Calculated properties

the gas-phase reaction SnMe3Ph → SnMe3 + Ph
functional: PBE0-D3(BJ)
Sn-L bond length in the reactant (L = leaving ligand, bound through C): 2.144 angstrom
overall Wiberg-Mayer bond order between the leaving ligand and the rest of the complex: 0.84
relaxed force constant of the bond that breaks: 220 N/m
QTAIM charge of the leaving ligand in the reactant: -0.44 e
bond snapping energy (electronic, unrelaxed fragments): 345 kJ mol⁻¹

gas-phase reaction SnMe3(OH) → SnMe2(OH) + Me
functional: PBE0-D3(BJ)
Sn-L bond length in the reactant (L = leaving ligand, bound through C): 2.142 angstrom
overall Wiberg-Mayer bond order between the leaving ligand and the rest of the complex: 0.85
relaxed force constant of the bond that breaks: 213 N/m
QTAIM charge of the leaving ligand in the reactant: -0.38 e
bond snapping energy (electronic, unrelaxed fragments): 326 kJ mol⁻¹

the gas-phase reaction SnMe3(NMe2) → SnMe2(NMe2) + Me
functional: PBE0-D3(BJ)
Sn-L bond length in the reactant (L = leaving ligand, bound through C): 2.152 angstrom
overall Wiberg-Mayer bond order between the leaving ligand and the rest of the complex: 0.84
relaxed force constant of the bond that breaks: 205 N/m
QTAIM charge of the leaving ligand in the reactant: -0.39 e
bond snapping energy (electronic, unrelaxed fragments): 316 kJ mol⁻¹

gas-phase reaction Sn(nBu)Cl3 → SnCl3 + nBu
functional: PBE0-D3(BJ)
Sn-L bond length in the reactant (L = leaving ligand, bound through C): 2.136 angstrom
overall Wiberg-Mayer bond order between the leaving ligand and the rest of the complex: 0.84
relaxed force constant of the bond that breaks: 204 N/m
QTAIM charge of the leaving ligand in the reactant: -0.18 e
bond snapping energy (electronic, unrelaxed fragments): 304 kJ mol⁻¹

gas-phase reaction SnMe3(NEt2) → SnMe2(NEt2) + Me
functional: PBE0-D3(BJ)
Sn-L bond length in the reactant (L = leaving ligand, bound through C): 2.151 angstrom
overall Wiberg-Mayer bond order between the leaving ligand and the rest of the complex: 0.85
relaxed force constant of the bond that breaks: 206 N/m
QTAIM charge of the leaving ligand in the reactant: -0.39 e
bond snapping energy (electronic, unrelaxed fragments): 320 kJ mol⁻¹

gas-phase reaction SnMe2Cl2 → SnMeCl2 + Me
functional: PBE0-D3(BJ)
Sn-L bond length in the reactant (L = leaving ligand, bound through C): 2.122 angstrom
overall Wiberg-Mayer bond order between the leaving ligand and the rest of the complex: 0.87
relaxed force constant of the bond that breaks: 225 N/m
QTAIM charge of the leaving ligand in the reactant: -0.29 e
bond snapping energy (electronic, unrelaxed fragments): 319 kJ mol⁻¹

gas-phase reaction SnH3Et → SnH3 + Et
functional: PBE0-D3(BJ)
Sn-L bond length in the reactant (L = leaving ligand, bound through C): 2.151 angstrom
overall Wiberg-Mayer bond order between the leaving ligand and the rest of the complex: 0.91
relaxed force constant of the bond that breaks: 208 N/m
QTAIM charge of the leaving ligand in the reactant: -0.34 e
bond snapping energy (electronic, unrelaxed fragments): 306 kJ mol⁻¹

gas-phase reaction SnMeF3 → SnF3 + Me
functional: PBE0-D3(BJ)
Sn-L bond length in the reactant (L = leaving ligand, bound through C): 2.104 angstrom
overall Wiberg-Mayer bond order between the leaving ligand and the rest of the complex: 0.89
relaxed force constant of the bond that breaks: 232 N/m
QTAIM charge of the leaving ligand in the reactant: -0.21 e
bond snapping energy (electronic, unrelaxed fragments): 331 kJ mol⁻¹